| crystal | symmetry | system | functional | density of states within about 0.4 eV of the Fermi energy [states/eV per atom] | spin polarization near EF [%] | largest local spin magnetic moment μ_spin [Bohr magnetons] |
|---|---|---|---|---|---|---|
| Pt2NiZn | #47 | FM ordering | GGA-PBEsol | 1.020 | -39.88 | 0.652 |